Computed values

Crystal & Case & Theory & Remark & Result \\
\hline
low quartz (silica) & C(Si)–F(O) pair, charge +1, C1 symmetry, local vibrational mode: the 3rd highest of 4, mostly of atoms other than the defect's C and F & PBEsol at r2SCAN's lattice & its lab check passed, but had no case like this; may lie within the host's longitudinal optical band & harmonic wavenumber 1220 cm⁻¹ \\
silicon & Cᵢ–Cᵢ pair, charge -1, C2h symmetry, local vibrational mode: the 2nd highest of 5, shared by the defect's C and C & HSE06 at r2SCAN's lattice & - & harmonic vibrational frequency (64-site supercell, single k-point) 1080 cm⁻¹ \\
(0001) face of beta-Si₃N₄ carrying 6.0 NH₂ sites and 6.0 NH sites per nm² & band of the free N-H stretch of weakly hydrogen-bonded NH2 bonded to Si (one mode per cell) at the reacting site after the step N-HfCl3* + NH3 → N-HfCl2(NH2)* + HCl (earlier: HfCl4 binds at N-H and loses Cl as HCl), simulation cell of 1.5 nm² & PBEsol & such values missed their lab check in r2SCAN+rVV10; the product may have lower forms & harmonic wavenumber 3471 cm⁻¹ \\
hydroxylated m-HfO₂(-111) with 2.3 terminal and 2.3 bridging OH groups per nm² & gain peak (mostly the antisymmetric C-H stretch of CH3 bonded to Si) in the infrared difference spectrum (after less before, reacting groups only, field normal to the surface, 20 cm-1 line width) of the step O-H* + SiMe3Cl → O-SiMe3* + HCl, simulation cell of 1.3 nm² & r2SCAN+rVV10 & such values missed their lab check in r2SCAN+rVV10; the product may have lower forms & harmonic wavenumber 3087 cm⁻¹ \\